Compound	Symmetry	System	Theory	Remark	Result
(1 0 0) Pd2NpSi2 surface	#139	4.0 Å film	MS-B86bl	not the ground state	D(E) averaged from about 0.2 eV below to about 0.2 eV above EF 1.356 states/eV per atom; spin polarisation in the vicinity of the Fermi level 50.85 %; highest spin magnetic moment among all atomic sites 3.831 μ_B
(1 0 0) InCu5 surface	#65	3.8 Å film	PBEsol	doubtful	D(E) averaged from about 0.2 eV below to about 0.2 eV above EF 0.300 states/eV per atom
(10-10) Ag6La2Ca surface	#191	21.4 Å film	mBEEF	-	D(E) averaged from about 0.2 eV below to about 0.2 eV above EF 0.657 states/eV per atom
(1 0 0) CuAg2Mg surface	#139	4.0 Å film	r²SCAN	doubtful	D(E) averaged from about 0.2 eV below to about 0.2 eV above EF 0.430 states/eV per atom
(1 0 0) CuBa2O3 surface	#71	3.8 Å film	HSE06	doubtful	D(E) averaged from about 0.2 eV below to about 0.2 eV above EF 0.183 states/eV per atom
(10-11) AgPd2Y4 surface	#166	12.6 Å film	PBEsol	-	D(E) averaged from about 0.2 eV below to about 0.2 eV above EF 0.823 states/eV per atom
CoRu3Sc4	#139	-	r²SCAN+rVV10	-	D(E) averaged from about 0.2 eV below to about 0.2 eV above EF 0.697 states/eV per atom
Ta4GaGeC2	P-6m2	(11-20) surface, 6.3 Å film	PBEsol	-	D(E) averaged from about 0.2 eV below to about 0.2 eV above EF 0.574 states/eV per atom
ZnIr3V2	#123	-	HSEsol	-	D(E) averaged from about 0.2 eV below to about 0.2 eV above EF 0.678 states/eV per atom
AlCr2	#164	-	PBEsol	-	D(E) averaged from about 0.2 eV below to about 0.2 eV above EF 0.640 states/eV per atom; Fermi velocity averaged over the Fermi surface 3.833 10⁵ m/s
(1 0 0) SnAu2BaSb surface	#119	7.1 Å film	r²SCAN+D3(BJ)-ATM	-	D(E) averaged from about 0.2 eV below to about 0.2 eV above EF 0.513 states/eV per atom
(10-10) InAgPd2Sc4 surface	#166	4.1 Å film	r²SCAN	-	D(E) averaged from about 0.2 eV below to about 0.2 eV above EF 1.086 states/eV per atom
(1 0 0) SnIn2ZnSr surface	#107	4.7 Å film	r²SCAN	doubtful	D(E) averaged from about 0.2 eV below to about 0.2 eV above EF 0.573 states/eV per atom
(1 1 0) Ru3Ta2La surface	#123	6.6 Å film	PBEsol	-	D(E) averaged from about 0.2 eV below to about 0.2 eV above EF 1.151 states/eV per atom
(0 0 1) Cu4NiPt4 surface	#139	7.3 Å film	HSE06	-	D(E) averaged from about 0.2 eV below to about 0.2 eV above EF 0.468 states/eV per atom
Ca2BiS	R-3m	(11-20) surface, 4.0 Å film	optPBE-vdW	doubtful	D(E) averaged from about 0.2 eV below to about 0.2 eV above EF 0.135 states/eV per atom
(10-10) Ag6LaBa2 surface	#191	14.4 Å film	PBEsol	-	D(E) averaged from about 0.2 eV below to about 0.2 eV above EF 0.648 states/eV per atom
(1 1 0) ordered Ba0.75Ca0.25 surface	#123	6.8 Å film	HSE06	-	D(E) averaged from about 0.2 eV below to about 0.2 eV above EF 1.167 states/eV per atom
(1 0 0) Ni2Pt2W surface	#12	9.0 Å film	HSE06	-	D(E) averaged from about 0.2 eV below to about 0.2 eV above EF 0.546 states/eV per atom
Zr4TiN5	I4/m	(110) surface, 10.0 Å film	HSE06	-	D(E) averaged from about 0.2 eV below to about 0.2 eV above EF 0.299 states/eV per atom
Co2MnTa	#225	-	HISS	-	D(E) averaged from about 0.2 eV below to about 0.2 eV above EF 0.368 states/eV per atom; spin polarisation in the vicinity of the Fermi level 85.99 %; highest spin magnetic moment among all atomic sites 3.973 μ_B
(1 1 0) W2TaTi surface	#216	4.5 Å film	AM05	-	D(E) averaged from about 0.2 eV below to about 0.2 eV above EF 1.375 states/eV per atom
(1 0 1) Mo3VTa2 surface	#123	11.9 Å film	HSE06	-	D(E) averaged from about 0.2 eV below to about 0.2 eV above EF 0.703 states/eV per atom
(1 0 1) InLa3Mg2 surface	#123	14.8 Å film	HISS	-	D(E) averaged from about 0.2 eV below to about 0.2 eV above EF 0.791 states/eV per atom